Simulation summary

[hybrid DFT (HSE06)] Na2LaHoTe4 (space group P2/m) (remark: 4f levels left out): theoretical minimum vertical gap between the valence and conduction bands = 1.89 eV, theoretical SOC-corrected band gap = 1.62 eV, theoretical smallest same-k valence-to-conduction gap with SOC = 1.62 eV
[DFT (r2SCAN)] vanadyl arsenate (VO(AsO4)) (space group Cc): C44 = 29.2 GPa, C55 = 48.4 GPa, C66 = 54.5 GPa, C15 = -48.6 GPa, C25 = -5.7 GPa, C35 = -27.8 GPa
[r2SCAN+SOC] Sr5VN5 (space group Pbcm): hole-band spin splitting = 0.00 meV, valence-band spin-splitting strength α_v = 0.00 eV Å, conduction-electron spin splitting = 0.00 meV, CB spin-splitting coefficient α = 0.00 eV Å
[DFT (r2SCAN)] Y4Mg3Cu2 (space group C2/m): mean net atomic charge of Y from Bader analysis = 1.11 e, mean net atomic charge of Mg from Bader analysis = 0.52 e, mean net atomic charge of Cu from Bader analysis = -3.01 e
[DFT (r2SCAN)] Y2Pd3AgSi4 (space group P-4m2): real relative permittivity (n² − k²) at 633 nm = -1.3, imaginary part of the dielectric function at 633 nm = 13
[r2SCAN+rVV10] AuSn2GeTe4 (space group P2/m): C_abs/V of a small sphere in water (400–700 nm) = 8.8 μm²/μm³, C_abs/V of a small sphere in water (700–1350 nm) = 2.8 μm²/μm³
[r2SCAN+rVV10] C6H7NS (space group Pc): formation energy relative to the convex hull = 145 meV/atom, atomisation energy per atom = 4.76 eV atom⁻¹, density = 1.40 g/cm^3
[hybrid DFT (HSE06)] C17H20AlNS (space group P-1): theoretical E_g = 3.53 eV